Simulation summary

Calculations on Ba3AsN [Pnma] with r²SCAN+rVV10 yield a theoretical density of 5.38 g/cc, a decomposition energy (negative if stable) of 26 meV atom⁻¹ and a cohesion energy of 3.95 eV atom⁻¹.

Calculations on NaC4 [R-3m] with r²SCAN+rVV10 yield a ΔH_f of 0.0 eV atom⁻¹.